DFT-r2SCAN run on a-InGaZnO4 cooled at a rate of 270 × 10¹² K/s, Zn atom (bonded to 4 O; 1.78 Å from the defect) at an O vacancy holding one H (charge +1; as H on metal; the missing O was bonded to 1 In and 2 Zn; nearest metals Zn at 1.8 Å, In at 2.2 Å, Zn at 2.3 Å, In at 2.8 Å and Ga at 3.1 Å) (remark: such values missed their lab check; a learned potential made the glass; includes a lasting rearrangement of the glass) finished: quadrupole coupling C_Q of ⁶⁷Zn = -19.9 MHz, field-gradient asymmetry η = 0.48